Q: What does HSE06 give for Hf on C's site in 3C-SiC [F-43m] (charge +2, Hf relaxed off the site, like an interstitial beside a vacancy) (remark: from a small supercell, whose images affect the defect strongly)?
A: The Hf self-force constant along the softest principal axis is 28.2 eV/Å², the on-site IFC of Hf (intermediate axis) is 39.8 eV/Å² and the on-site spring constant k$_{max}$ of hafnium in the direction of greatest stiffness is 39.8 eV/Å².

Q: What does HSE06 give for Hf on the Mg site (HfMg) in periclase (magnesia) (defect charge of +2)?
A: The Hf self-force constant (same in all directions) is 29.5 eV/Å².